Computed values

amorphous germanium-selenium-sulfur (38 at.% Ge, 57 at.% Se and 5 at.% S) was studied in r²SCAN with HSE06's shift (remark: a learned potential made the glass; this method failed a lab check: Tauc gap, between like materials), where its calculated Tauc optical gap equals 1.408 eV.